Compound	System	Theory	Remark	O Bader charge (ground state) [e]	Atoms-in-molecules (AIM) charge on O with the core vacancy present and its charge counted [e]	Adsorbate's uptake of Bader electrons in response to core ionisation (overstates the charge transfer)
CH3-capped (101) facet of SiO2 in the α-cristobalite phase with 4.9 Si–CH3 bonds per nm²	O atom (in N2O; bonded to N, and to Si of the surface) of reacted N2O (turned into CH3N2O (with CH3 from the slab, on Si)), 0.61 nm⁻² coverage	r²SCAN on r²SCAN+rVV10 geometries	other products may be lower	-1.05	-0.63	0.33